{"compound": "CoPdGe4", "space_group": "R-3m", "system": "Ru substituting for Co, 1 in 4", "method": "DFT-r2SCAN", "substitution energy [eV]": -0.08}
{"compound": "triclinic InGa5As3Sb3", "space_group": "P1", "system": "Zn substitutional on Ga (Zn_Ga) (site 4 of 5), site fraction 1/20", "method": "DFT-PBEsol", "remark": "doubtful", "substitution energy [eV]": 0.42}
{"compound": "CdHg3ZnTe5", "space_group": "R3m", "system": "Se substituting for Te (site 4 of 5), 1 in 20", "method": "DFT-PBEsol", "substitution energy [eV]": -0.11}
{"compound": "Nb3B4", "space_group": "C2/m", "system": "C substituting for B (3-fold site), 1 in 20", "method": "DFT-PBEsol", "substitution energy [eV]": 2.19}
{"compound": "orthorhombic GaVO4", "space_group": "Cmcm", "system": "Ge substitutional on Ga (Ge_Ga), site fraction 1/6", "method": "BEEF-vdW", "remark": "doubtful: it includes the strain energy of another functional's geometry", "substitution energy [eV]": 1.89}
{"compound": "monoclinic ordered Si3.5Ge2.5C", "space_group": "C2", "system": "Sn substitutional on Si (Sn_Si) (site 4 of 4), site fraction 1/21", "method": "DFT (LDA)", "remark": "doubtful: it includes the strain energy of another functional's geometry", "substitution energy [eV]": 0.68}
{"compound": "Mg2RuGa3", "space_group": "R-3m", "system": "Al substituting for Ga, 1 in 12", "method": "r2SCAN+D3(BJ)", "substitution energy [eV]": -0.09}
{"compound": "monoclinic LaYRu2Zn", "space_group": "Cm", "system": "Ti substitutional on Y (Ti_Y), site fraction 1/6", "method": "vdW-DF-C09", "remark": "doubtful: it includes the strain energy of another functional's geometry", "substitution energy [eV]": 0.89}
{"compound": "trigonal TiMo2Si2C5", "space_group": "P3m1", "system": "Ga substitutional on Si (Ga_Si) (site 1 of 2), site fraction 1/8", "method": "r2SCAN+D3(BJ)-ATM", "substitution energy [eV]": 1.24}
{"compound": "AlB2", "space_group": "P6/mmm", "system": "F substituting for B, 1 in 36", "method": "DFT (LDA)", "remark": "doubtful: it includes the strain energy of another functional's geometry", "substitution energy [eV]": 1.01}
{"compound": "ZrV2O7", "space_group": "Pa-3", "system": "As substituting for O (next to 1 V), 1 in 28", "method": "DFT-r2SCAN", "substitution energy [eV]": 5.69}
{"compound": "monoclinic CdHg2Te3", "space_group": "Pm", "system": "Tl substitutional on Hg (Tl_Hg) (site 3 of 4), site fraction 1/8", "method": "DFT-r2SCAN", "substitution energy [eV]": 0.41}
{"compound": "RuCoAl2", "space_group": "P4mm", "system": "Au substituting for Co (site 3 of 3), 1 in 12", "method": "r2SCAN+rVV10", "substitution energy [eV]": 0.21}
{"compound": "orthorhombic ZnCrAlS4", "space_group": "Imma", "system": "Ga substitutional on Al (Ga_Al), site fraction 1/4", "method": "MACE-MPA-0 (machine-learned potential)", "substitution energy [eV]": 1.41}
{"compound": "B2 NiAl", "space_group": "Pm-3m", "system": "vanadium substitutional on Al, site fraction 1/16", "method": "DFT-r2SCAN", "substitution energy [eV]": 1.25}
{"compound": "triclinic BaIrO5", "space_group": "P-1", "system": "Ni substitutional on Ir (Ni_Ir), site fraction 1/4", "method": "DFT-PBEsol", "substitution energy [eV]": 3.83}
{"compound": "trigonal BaInSnH", "space_group": "P3m1", "system": "Pb substitutional on In (Pb_In), site fraction 1/9", "method": "DFT-HSE06", "remark": "doubtful", "substitution energy [eV]": 1.27}
{"compound": "ZrSn3Se8", "space_group": "P2/m", "system": "Bi substituting for Se (site 1 of 3), 1 in 16", "method": "rVV10", "substitution energy [eV]": 0.54}
{"compound": "tetragonal Co3GaAl2", "space_group": "P4/mmm", "system": "Pb substitutional on Ga (Pb_Ga), site fraction 1/4", "method": "DFT-r2SCAN", "substitution energy [eV]": 2.89}
{"compound": "trigonal Nb2C", "space_group": "P-3m1", "system": "Ru substitutional on Nb (Ru_Nb), site fraction 1/18", "method": "SevenNet-l3i5 (machine-learned potential)", "substitution energy [eV]": 0.99}
{"compound": "rhombohedral ZnIn2SnO6", "space_group": "R3", "system": "Sb substitutional on Sn (Sb_Sn), site fraction 1/7", "method": "PET-OMat-S+D3(BJ) (machine-learned potential)", "substitution energy [eV]": 0.54}
{"compound": "orthorhombic BaIrPdIn2", "space_group": "Cmme", "system": "Pb substitutional on In (Pb_In) (5-fold site), site fraction 1/12", "method": "DFT-r2SCAN", "substitution energy [eV]": 0.28}
{"compound": "monoclinic InGa4P2Sb3", "space_group": "Cm", "system": "Si substitutional on Ga (Si_Ga) (next to 1 P and 3 Sb), site fraction 1/12", "method": "r2SCAN+SOC", "remark": "doubtful: it includes the strain energy of another functional's geometry", "substitution energy [eV]": 1.48}
{"compound": "half-Heusler DyPdBi", "system": "Cu substitutional on Pd (Cu_Pd), site fraction 1/8", "method": "DFT-r2SCAN", "remark": "doubtful: it includes the strain energy of another functional's geometry", "substitution energy [eV]": -2.14}
{"compound": "triclinic ordered WSe1.5Te0.5", "space_group": "P1", "system": "S substitutional on Se (S_Se) (site 5 of 6), site fraction 1/12", "method": "PET-OMat-S+D3(BJ) (machine-learned potential)", "substitution energy [eV]": -0.56}
{"compound": "GaAl2N2P", "space_group": "P1", "system": "Sc substituting for Al (site 3 of 4), 1 in 8", "method": "DFT-r2SCAN", "substitution energy [eV]": -1.51}
{"compound": "tetragonal ordered InAs0.5Sb0.5", "space_group": "I-42d", "system": "S substitutional on As (S_As), site fraction 1/8", "method": "DFT (LDA)", "remark": "doubtful: it includes the strain energy of another functional's geometry", "substitution energy [eV]": -0.19}
{"compound": "GeBiTe3", "space_group": "P-1", "system": "Al substituting for Ge, 1 in 6", "method": "DFT-PBEsol", "substitution energy [eV]": -0.84}
{"compound": "cubic MgPtCuIn", "space_group": "F-43m", "system": "Pd substitutional on Cu (Pd_Cu), site fraction 1/8", "method": "DFT-HSE06", "substitution energy [eV]": -1.22}
{"compound": "tetragonal ZrCuSiP", "space_group": "P4/nmm", "system": "Zn substitutional on Cu (Zn_Cu), site fraction 1/8", "method": "DFT-PBEsol", "remark": "doubtful", "substitution energy [eV]": 0.70}
{"compound": "orthorhombic V3AsN", "space_group": "Cmcm", "system": "P substitutional on N (P_N), site fraction 1/6", "method": "DFT-HSE06", "remark": "doubtful: the cell isn't fully relaxed", "substitution energy [eV]": 2.68}
{"compound": "ilmenite-type ZnTiO3", "system": "Se substitutional on Ti (Se_Ti), site fraction 1/8", "method": "MACE-MPA-0 (machine-learned potential)", "substitution energy [eV]": 7.84}